Simulation summary

[r2SCAN+rVV10 with HSE06 band edges] Pm-3m strontium zirconate (110)/R-3c neodymium aluminate (11-20) heterojunction (remark: 4f levels left out): VBM of the film relative to the substrate = -0.13 eV, CBM of the film relative to the substrate = -0.96 eV
[r2SCAN with HSE06 band edges] YIr contact on AlGaN₂ (000-1) (remark: this method failed its lab check): n-type SBH = 1.80 eV, p-type SBH = 2.39 eV
[r2SCAN+rVV10 with HSE06 band edges] tantalum (110) in contact with niobium pentoxide (100): n-type SBH = 0.14 eV
[r2SCAN+rVV10 with HSE06 band edges] R3m MoS2(0001) on C2/c SnNb2O6(100): VBM of the film relative to the substrate = -0.05 eV, CBM of the film relative to the substrate = -1.12 eV
[DFT (r2SCAN)] crystalline V₃WN₄ electrode on amorphous zirconia, with 7 O/nm² at the interface (remark: a learned potential made the glass; this method failed its lab check): WF_eff = 5.095 eV
[r2SCAN+rVV10 with HSE06 band edges] F-43m copper(I) bromide (110)/F-43m indium phosphide (110) heterojunction (remark: not checked against measurements): VBM of the film relative to the substrate = -0.05 eV, CBM of the film relative to the substrate = 0.76 eV
[r2SCAN+rVV10 with HSE06 band edges] I4/mmm TaNi2(001) on Cm B4C(010) (remark: this method failed a lab check: a barrier's change between two metals on one substrate): n-type SBH = 2.25 eV, p-type SBH = 1.53 eV
[hybrid DFT (HSE06)] F-43m InSb(110) on P-4m2 CdZnTe2(112) [zincblende (110)], fit 2 (remark: not checked against measurements): VBM of the film relative to the substrate = 0.71 eV, CBM of the film relative to the substrate = -0.73 eV
[DFT (r2SCAN)] amorphous Al₀.₆Hf₀.₄O₁.₇–silicon interface (remark: a learned potential made the glass; this method failed its lab check): insulator mass density ρ = 5.740 g/cm3, electronic dielectric constant of the gate insulator = 3.253
[HSE06 with r2SCAN's spin-orbit shift] PtSTe on Mo0.75W0.25S2: computed band gap E_g of the bottom layer = 2.064 eV, computed band gap E_g of the top layer = 1.230 eV
[r2SCAN+rVV10] Co(0001) on BeO(10−10) (wurtzite structure) (remark: this method failed a lab check: a work of adhesion's change between two substrates): separation work = 0.86 J m-2, W_adh (upper limit 2 × metal surface energy) = 0.86 J m-2, wetting angle = 132 °
[DFT (r2SCAN)] bismuth electrode on amorphous silica (remark: a learned potential made the glass): WF_eff = 4.065 eV, electrode work function (WF) after interface cleavage = 4.056 eV, unrelaxed W_ad = 0.052 J m-2
[a dielectric-dependent hybrid + SOC] Ca₀.₅Pb₀.₅SnO₃/Ba₀.₅Sr₀.₅TiO₃ interface, coherently strained to (001)-oriented Ba₀.₅Sr₀.₅TiO₃: VBM of the first layer relative to the second layer = 0.513 eV, computed band gap E_g of the first layer = 3.452 eV, computed band gap E_g of the second layer = 3.286 eV
[r2SCAN+rVV10 with HSE06 band edges] nickel monoaluminide (110) in contact with β-silicon nitride-structured silicon nitride (10−10): n-type SBH = 3.23 eV
[r2SCAN+rVV10] film of P-6m2 molybdenum phosphide (10-11) on P-1 Fe₃Al₂Si₃ (001): minimum distance across the interface d_min = 2.12 Å, interface dipole = -0.28 eV
[r2SCAN+rVV10] F-43m AlP(110) on P-4m2 AlGaAs2(112) [zincblende (110)], fit 2 (remark: not checked against measurements): VBM of the film relative to the substrate = -0.90 eV, CBM of the film relative to the substrate = -0.39 eV